First-principles data

When Tc on Zr's site in monoclinic ZrO2 [P21/c] (net spin 2 μB at charge -1 and 1 μB at charge -2) is calculated with DD-r2SCAN (remark: the spin is unsure), the transition level above valence band (-1/-2) is 5.20 eV and the transition level below conduction band (-1/-2) is 0.81 eV.
When Be replacing In (Be_In) in bixbyite indium sesquioxide [Ia-3, no. 206] (charge +1, spin 1, on the In site with 6 O at a mean 2.19 Å, about C1 symmetry, nucleus: In with 6 O at 2.11 to 2.20 Å, 2.17 Å from the atom with the most spin) is calculated with DD-PBE0 on HSE06 geometries (remark: a lower, rearranged state exists), the quadrupole coupling eQVzz/h of ¹¹⁵In is -155 MHz and the net spin on the atom (in its Voronoi cell) is -0.009 electrons.
We ran r2SCAN-D4/SMD//B3LYP-D4 on the aqueous cleavage of the Si-O bond of SiF3-OSi(OH)3 (a cluster model of SiO2) by H3PO4 with H3O⁺ (3 further explicit waters, etchant at 1 mol/L, its parts already together, associative path) (remark: this method missed its lab check) and found that its Gibbs energy of the reactant complex relative to the separated reactants (25 °C) is 25.2 kJ/mol, its Gibbs energy of the first intermediate relative to the separated reactants (adduct, 25 °C) is 22.9 kJ/mol, its Gibbs energy of the second transition state relative to the separated reactants (Si-O forms, 25 °C) is 43.5 kJ/mol, its Gibbs energy of the third intermediate relative to the separated reactants (adduct, 25 °C) is 50.5 kJ/mol and its Gibbs energy of the fourth transition state relative to the separated reactants (Si-O breaks, 25 °C) is 55.6 kJ/mol.
We ran DFT-r2SCAN on an O atom (bonded to 1 In and 2 Ga; 2.57 Å from the defect) at interstitial H (charge -1; as H on metal; nearest metals Zn at 1.6 Å, Ga at 1.9 Å, Ga at 3.0 Å, Ga at 3.1 Å and Ga at 3.2 Å) in amorphous mixed oxide of indium, gallium and zinc in the atomic proportions 1:2:1 (remark: such values missed their lab check; a learned potential made the glass; usually not the lowest form at this charge) and found that its quadrupole coupling C_Q of ¹⁷O is 6.39 MHz and its field-gradient asymmetry η is 0.46.
We ran r2SCAN+rVV10//rev-vdW-DF2 on the reaction Al(CH3CH(CH2)CH3)2(Cp)* → Al(CH3CH(CH2)CH3)2* + (Cp)* on Al/Ru-terminated RuAl(110) (remark: the same calculation in rev-vdW-DF2 missed its lab check; an adsorbate's ring lies on the surface, and has nearly left its metal; the slab's lower magnetic state isn't used) and found that its activation barrier from the adsorbed reactant is 0.45 eV.
We ran ωB97M-V//r2SCAN+rVV10 on CF2 on the clean rutile GeO2(110) surface (0.93 intact molecules per nm²) (remark: not checked against measurements; depends on the slab's thickness) and found that its adsorption energy (negative if bound) is -1.97 eV.
When B interstitial near the amorphous Al2O3/amorphous InGaZn4O7 interface (distance to interface 1 = 1.2 Å, in a-InGaZn4O7, CN(O) = 3 at q = +3, CN(O) = 3 at q = +1) is calculated with DFT-r2SCAN (remark: one site in one model; includes a wider rearrangement of the stack; not converged with the cell's size; its depth differs with its charge; the same calculation in HSE06 missed its lab check), the effective correlation energy U (charge +2) is -2.96 eV.
We ran HSE06 on r2SCAN geometries on a Zn atom (bonded to 4 O; to 5 O without the defect; 3.44 Å from the defect) at interstitial H (charge -1; as a hydroxyl; nearest metals Zn at 2.4 Å, Zn at 2.4 Å, In at 2.6 Å, In at 2.7 Å and Zn at 2.7 Å) in amorphous In-Zn mixed oxide with a molar In-to-Zn ratio of 1:2 (remark: such values missed their lab check; a learned potential made the glass; it may ionize in a larger cell; metals trap two of the electrons, and in HSE06 such forms are almost never as stable as charge +1; includes a lasting rearrangement of the glass) and found that its quadrupole coupling C_Q of ⁶⁷Zn is -17.8 MHz.
When a Cl atom (bonded to Mo, and to Rh of the surface; one of 2 alike) of intact adsorbed MoOCl4 on clean Rh(111) (adsorbed at an areal density of 1.01/nm²) is calculated with PBEsol ΔSCF on r2SCAN+rVV10 geometries (remark: not checked against measurements; at best metastable, as a reacted form is lower), the core-level Cl 2p3/2 binding-energy shift (relative to Cl bonded to Mo in gaseous MoOCl4, after adding the adsorbate-free surface's work function) is -2.13 eV.
When an O atom (bonded to 2 Ga and 2 Zn; to 2 Ga and 1 Zn without the defect; 3.27 Å from the defect) at an O vacancy (charge 0; the missing O was bonded to 2 Ga and 2 Zn; nearest metals Ga at 1.5 Å, Ga at 1.6 Å, Zn at 2.5 Å, Zn at 2.8 Å and Zn at 3.3 Å) in amorphous mixed oxide of indium, gallium and zinc in the atomic proportions 1:1:4 is calculated with HSE06 on r2SCAN geometries (remark: such values missed their lab check; a learned potential made the glass; includes a lasting rearrangement of the glass), the quadrupole coupling C_Q of ¹⁷O is 4.09 MHz.
We ran HSE06 on r2SCAN geometries on a Zn atom (bonded to 4 O; 3.53 Å from the defect) at an O vacancy (charge 0; the missing O was bonded to 1 Ga and 2 Zn; nearest metals Ga at 1.5 Å, Zn at 1.5 Å, Zn at 1.8 Å, Ga at 3.1 Å and Zn at 3.2 Å) in amorphous Ga-Zn mixed oxide with a molar Ga-to-Zn ratio of 1:5 (remark: such values missed their lab check; a learned potential made the glass) and found that its quadrupole coupling C_Q of ⁶⁷Zn is -17.5 MHz.
We ran DFT-r2SCAN on a Zn atom (bonded to 4 O; 3.60 Å from the defect) at interstitial H (charge -1; as H on metal; nearest metals Zn at 1.7 Å, Zn at 1.7 Å, Zn at 1.9 Å, Zn at 3.1 Å and Zn at 3.2 Å) in amorphous In-Zn mixed oxide with a molar In-to-Zn ratio of 1:5 (remark: such values missed their lab check; a learned potential made the glass; usually not the lowest form at this charge; the sign means little, as η is near 1) and found that its quadrupole coupling C_Q of ⁶⁷Zn is -16.7 MHz and its field-gradient asymmetry η is 0.95.